Within r2SCAN+rVV10, Mg3Y6Cu2Ni (Cmmm, No. 65) (under biaxial strain of +0.5% in the (010) plane) is found to have a N(E) within ~0.4 eV of EF of 0.700 states/eV per atom, a strain energy per atom of 0.281 meV per atom and a ⟨σ∥⟩ (tension positive) of 0.397 GPa.

Within MACE-MPA-0 (machine-learned potential), ZrWMoN2 (Cc, No. 9) is found to have a wavenumber of the lowest-lying optical phonon at the Brillouin zone centre (negative if imaginary) of 34.09 cm-1.

lithium zinc arsenide (LiZnAs) (P63mc, No. 186) was studied in PBEsol, where its heat of formation equals -0.5 eV per atom.

MgZn2SSeTe (P1, No. 1) was studied in r²SCAN, where its static dielectric constant equals 9.

Within HSE06, SnTaNbO6 (Cm, No. 8) (under biaxial strain of +0.5% in the (001) plane) is found to have a theoretical band gap of 3.3 eV.

TiSTe (P-6m2, No. 187) (at the lattice parameters of MoSTe) was studied in r2SCAN+D3(BJ)+SOC (remark: doubtful), where its largest local magnetic moment (spin contribution) equals 0.440 μB.

Within PET-OMAD-S (machine-learned potential), Ta8AlGaGe2 (P422, No. 89) ((001) in-plane biaxial strain of +2.4%, no out-of-plane cell relaxation) is found to have a strain energy per atom of 24.24 meV per atom and a ⟨σ∥⟩ (tension positive) of 9.293 GPa.

Within PBEsol+DMFT, AgZnVO4 (I-4, No. 82) is found to have a theoretical band gap of 1.6 eV.

Within optB86b-vdW, BaMg2PtSi (I4mm, No. 107) is found to have a theoretical band gap of 0.0 eV.

ScLu2AlO6 (C2/m) was studied in WC, where its theoretical band gap equals 3.8 eV.

Within SOGGA11, Ca3PtO4 (I4/mmm, No. 139) is found to have a cell volume per atom of 14 Å³/atom.

Li2Tl2STe3 (C2, No. 5) (under biaxial strain of -1% in the (001) plane) was studied in PBEsol, where its theoretical Eg^dir equals 0.596 eV.

LuOsSi3 (I4mm, No. 107) was studied in r²SCAN (remark: without LO-TO splitting), where its ω_max(Γ) equals 440 cm-1.

Within LDA, SrPbO2 (Pmc21, No. 26) is found to have a hole effective mass mh* harmonically averaged over directions of 0.288 m_0 and a maximum zone-centre phonon frequency ω_max of the modelled cell of 348.6 cm-1.

VRuCoPt (Pmmm) was studied in r²SCAN (remark: doubtful: the cell and its end members may not have kept one structure), where its ΔE_mix vs. P4/mmm VRuPt2 and P4/mmm VRuCo2 equals -28.92 meV per atom.

Within SevenNet-l3i5 (machine-learned potential), PbHgSe2 (P3m1) is found to have a heat of formation of -0.3 eV per atom.